First-principles data

formula; space group; theory; ΔHf [eV per atom]
orthorhombic ordered Ga2.5Al0.5N2Sb; Pmm2; MACE-MPA-0 (machine-learned potential); -0.19